Calculated properties

Formula & Space group & System & Method & Remark & Result \\
\hline
α-alumina & No. 167 & interstitial Ag atom (Ag_i), in the lowest form on its migration path & r2SCAN & a rival form or path lies close; not checked against measurements & defect relaxation volume in charge state +1 at E_F = E_VBM 22.7 Å3; relaxation volume in charge state +1 with the Fermi level at the conduction band minimum 30.7 Å3 \\
Ta2Si & I4/mcm & interstitial Si, in an open site, not as a dumbbell, lowest such form found & r2SCAN & - & point-defect relaxation volume from a 96-site supercell calculation 17.3 Å3; Bader charge of the Si interstitial -0.47 e \\
AlSc & No. 221 & interstitial H (H_i) diffusion, at the highest saddle for diffusion in three dimensions, H next to 2 Sc and 1 Al & r2SCAN & rough, from a coarse k-mesh & V_rel 3.8 Å3 \\
fluorite-type cobalt disilicide & No. 225 & Ti–vacancy defect pair (Ti_Co–V_Co), in the lowest form on its migration path & r2SCAN & not checked against measurements & V_rel 5.0 Å3 \\
InGaZnO4 & P2/m & F on O's site next to Li on Zn's site, with its cations ordered, in its lowest form at each charge & HSE06 & not checked against measurements & defect relaxation volume in charge state +2 at E_F = E_VBM 6.6 Å3; relaxation volume in charge state +2 with the Fermi level at the conduction band minimum 14.0 Å3 \\
PtSi (platinum silicide) & No. 62 & Pt-on-Si antisite defect (Pt_Si) & PBEsol & the crystal distorts easily, so it may depend on the cell & point-defect relaxation volume from a 192-site supercell calculation 1.5 Å3; shortest defect–Si distance 2.46 Å; displacement of the Pt defect atom from its site center 0.12 Å; Bader charge of the Pt defect atom -0.62 e \\
beta-silicon carbide & - & substitutional Fe impurity at the Si site (Fe_Si), in its lowest form at each charge & HSE06 & not checked against measurements & relaxation volume ΔV_rel of the 0 charge state 3.3 Å3; strain derivative of the formation energy in charge state 0 under tensile biaxial strain in the (001) plane -63 meV/%; strain derivative of the defect formation energy for uniaxial stress along [110] (tensile strain positive), charge state 0, minimum over defect orientations -56 meV/%; strain derivative of the defect formation energy for uniaxial stress along [110] (tensile strain positive), charge state 0, maximum over defect orientations -10 meV/% \\
C (carbon) & No. 227 & Cl on a lattice site (Cl_C), in its lowest form at each charge & HSE06 & the spin is unsure & relaxation volume ΔV_rel of the 0 charge state 11.7 Å3; biaxial strain coefficient of the defect formation energy ((001) plane, tensile positive), lowest value over all orientations, charge state 0 -657 meV/%; (dE_f/dε_∥)_max over orientations, (001) biaxial strain, tension positive, q = 0 -580 meV/%; strain derivative of the defect formation energy for uniaxial stress along [110] (tensile strain positive), charge state 0, minimum over defect orientations -400 meV/%; strain derivative of the defect formation energy for uniaxial stress along [110] (tensile strain positive), charge state 0, maximum over defect orientations -250 meV/% \\
diamond cubic Si & Fd-3m & Ir on Si's site, in its lowest form at each charge & HSE06 & - & relaxation volume ΔV_rel of the 0 charge state -3.0 Å3; strain derivative of the formation energy in charge state 0 under tensile biaxial strain in the (001) plane 23 meV/%; strain derivative of the defect formation energy for uniaxial stress along [110] (tensile strain positive), charge state 0, minimum over defect orientations -16 meV/%; strain derivative of the defect formation energy for uniaxial stress along [110] (tensile strain positive), charge state 0, maximum over defect orientations 38 meV/% \\
alpha-quartz silica & - & interstitial H atom (H_i), in its lowest form at each charge & r2SCAN & not checked against measurements & defect relaxation volume in charge state -1 at E_F = E_VBM 16.4 Å3; relaxation volume in charge state -1 with the Fermi level at the conduction band minimum 1.5 Å3; dE_f/dε_∥ ((001) biaxial strain, tension positive, charge state -1, E_F = E_VBM) -63 meV/%; rate of change of the formation energy with uniaxial-stress tensile strain along [100], q = -1, Fermi energy at the valence band edge, lowest value over orientations -57 meV/%; upper limit over orientations of the formation energy vs. tensile strain slope, uniaxial stress along [100], charge -1, Fermi energy at the valence band edge -9 meV/% \\
rock-salt titanium carbide & No. 225 & B–vacancy defect pair (B_C–V_C), in the lowest form on its migration path & RPBE & a rival form or path lies close; not checked against measurements & V_rel 3.2 Å3 \\
wurtzite BeO & P63mc & vacancy of Be next to interstitial H, in its lowest form at each charge & DD-r2SCAN & not checked against measurements & defect relaxation volume in charge state -1 at E_F = E_VBM 2.8 Å3; relaxation volume in charge state -1 with the Fermi level at the conduction band minimum -5.3 Å3; dE_f/dε_∥ ((001) biaxial strain, tension positive, charge state -1, E_F = E_VBM) -115 meV/%; rate of change of the formation energy with uniaxial-stress tensile strain along [100], q = -1, Fermi energy at the valence band edge, lowest value over orientations -59 meV/%; upper limit over orientations of the formation energy vs. tensile strain slope, uniaxial stress along [100], charge -1, Fermi energy at the valence band edge -35 meV/% \\
zinc-blende ZnSe & - & interstitial H atom (H_i), in its lowest form at each charge & DD-r2SCAN & not checked against measurements & defect relaxation volume in charge state -1 at E_F = E_VBM 4.0 Å3; relaxation volume in charge state -1 with the Fermi level at the conduction band minimum -7.3 Å3; minimum dE_f/dε over defect orientations for biaxial tensile strain in the (001) plane, q = -1, E_F at the VBM -17 meV/%; biaxial strain coefficient of the defect formation energy ((001) plane, tensile positive), highest value over all orientations, charge state -1, Fermi energy at the valence-band edge -7 meV/%; rate of change of the formation energy with uniaxial-stress tensile strain along [110], q = -1, Fermi energy at the valence band edge, lowest value over orientations -17 meV/%; upper limit over orientations of the formation energy vs. tensile strain slope, uniaxial stress along [110], charge -1, Fermi energy at the valence band edge 10 meV/% \\
CoSi (cobalt monosilicide) & No. 198 & interstitial C atom (C_i), another low site, C next to 3 Co and 3 Si, 1.77 Å from the nearest ideal Si site & r2SCAN & rough, from a coarse k-mesh & V_rel 8.8 Å3 \\
argutite (germanium dioxide) & - & interstitial C atom (C_i), in the lowest form on its migration path & PBEsol & not checked against measurements & defect relaxation volume in charge state +2 at E_F = E_VBM 11.3 Å3; relaxation volume in charge state +2 with the Fermi level at the conduction band minimum 27.8 Å3 \\
bixbyite indium oxide & No. 206 & N–vacancy defect pair (N_O–V_O), in its lowest form at each charge & DD-r2SCAN & not checked against measurements & defect relaxation volume in charge state +1 at E_F = E_VBM 4.1 Å3; relaxation volume in charge state +1 with the Fermi level at the conduction band minimum 9.8 Å3; minimum dE_f/dε over defect orientations for biaxial tensile strain in the (001) plane, q = +1, E_F at the VBM -74 meV/%; biaxial strain coefficient of the defect formation energy ((001) plane, tensile positive), highest value over all orientations, charge state +1, Fermi energy at the valence-band edge -23 meV/%; rate of change of the formation energy with uniaxial-stress tensile strain along [110], q = +1, Fermi energy at the valence band edge, lowest value over orientations -45 meV/%; upper limit over orientations of the formation energy vs. tensile strain slope, uniaxial stress along [110], charge +1, Fermi energy at the valence band edge 2 meV/% \\
TaSi2 (tantalum disilicide) & No. 180 & off-center O on the Si site & r2SCAN & another form has nearly the same energy & point-defect relaxation volume from a 243-site supercell calculation 1.0 Å3; shortest defect–Si distance 1.68 Å; displacement of the O defect atom from its site center 1.07 Å; Bader charge of the O defect atom -1.53 e \\
Al3Nb (niobium trialuminide) & No. 139 & interstitial Al (Al_i), Al-Al dumbbell on Al's site, oriented about ⟨001⟩, D022 structure & r2SCAN & - & point-defect relaxation volume from a 108-site supercell calculation 19.3 Å3 \\
monoclinic hafnium oxide & - & interstitial B atom (B_i), in its lowest form at each charge & HSE06 & not checked against measurements & defect relaxation volume in charge state +3 at E_F = E_VBM 7.1 Å3; relaxation volume in charge state +3 with the Fermi level at the conduction band minimum 7.2 Å3; dE_f/dε_∥ ((001) biaxial strain, tension positive, charge state +3, E_F = E_VBM) 9 meV/%; slope of defect formation energy vs. tensile strain, uniaxial stress along [100], charge +3, Fermi level at the valence band edge 83 meV/% \\
Cu & Fm-3m & Zn on Cu's site next to a vacancy of Cu, in the lowest form on its migration path & PBEsol & a rival form or path lies close; this method missed its lab check & V_rel -2.2 Å3 \\
wurtzite gallium nitride & No. 186 & substitutional Ca impurity at the Ga site (Ca_Ga), in its lowest form at each charge & DD-r2SCAN & not checked against measurements & defect relaxation volume in charge state +1 at E_F = E_VBM 12.2 Å3; relaxation volume in charge state +1 with the Fermi level at the conduction band minimum 18.2 Å3; dE_f/dε_∥ ((001) biaxial strain, tension positive, charge state +1, E_F = E_VBM) -293 meV/%; rate of change of the formation energy with uniaxial-stress tensile strain along [100], q = +1, Fermi energy at the valence band edge, lowest value over orientations -99 meV/%; upper limit over orientations of the formation energy vs. tensile strain slope, uniaxial stress along [100], charge +1, Fermi energy at the valence band edge -97 meV/% \\
monoclinic gallium oxide & - & interstitial He atom (He_i), in the lowest form on its migration path & PBEsol & not checked against measurements & relaxation volume ΔV_rel of the 0 charge state 5.2 Å3 \\
C54 titanium disilicide & - & B–vacancy defect pair (B_Si–V_Si), in the lowest form on its migration path & PBEsol & a rival form or path lies close; not checked against measurements & V_rel -5.7 Å3 \\
beta-nickel monoaluminide & - & substitutional Mo impurity at the Ni site (Mo_Ni) & r2SCAN & not checked against measurements & V_rel 8.1 Å3; slope of the defect formation energy versus biaxial strain in the (001) plane (tensile positive) -64 meV/%; formation energy change per unit tensile strain under [100] uniaxial stress -20 meV/% \\